Computed values

When alpha-BeBr2 is calculated with r²SCAN+rVV10, the net magnetization is 0.00 μB per atom. When NaRh6SiP3 [P-6m2] is calculated with DFT (r2SCAN), the net magnetization is 0.00 μB per atom. When Rb2LiAlF6 [R3, rhombohedral] is calculated with DFT (r2SCAN), the net magnetization is 0.00 μB per atom. When In(OH)3·H2O [Pc, monoclinic] is calculated with r²SCAN+rVV10, the net magnetization is 0.00 μB per atom. We ran DFT (r2SCAN) on Sc2PtB [R-3m, rhombohedral] and found that its net magnetization is 0.00 μB per atom. We ran DFT (r2SCAN) on YMoC2 [Pnma, orthorhombic] and found that its net magnetization is 0.00 μB per atom. When BaFeSi2O6 [C2/c, monoclinic] is calculated with r²SCAN+U, the net magnetization is 0.00 μB per atom. When Mg3SiS4Br2 [I4_1/amd, tetragonal] is calculated with DFT (r2SCAN), the net magnetization is 0.00 μB per atom. We ran r²SCAN+rVV10 on BiPtSe [P-3m1, trigonal] and found that its net magnetization is 0.00 μB per atom. When Na2LiBe3As3 [P3m1, trigonal] is calculated with r²SCAN+rVV10, the net magnetization is 0.00 μB per atom. We ran DFT (r2SCAN) on CsIBr [I4/mmm] and found that its net magnetization is 0.00 μB per atom. We ran r²SCAN+rVV10 on SrIBr [P-62m, hexagonal] and found that its net magnetization is 0.00 μB per atom. We ran r²SCAN+rVV10 on Ac2ZrSeS4 [Pmc21] and found that its net magnetization is 0.00 μB per atom. We ran DFT (r2SCAN) on Sr2Co2O5 [Cc, monoclinic] and found that its net magnetization is 0.00 μB per atom. When BaS2O7 [Imm2, orthorhombic] is calculated with hybrid DFT (HSE06), the net magnetization is 0.00 μB per atom. When CuMn3Se4 [I-42m] is calculated with r²SCAN+rVV10 (remark: the magnetic order is undecided), the net magnetization is 0.00 μB per atom.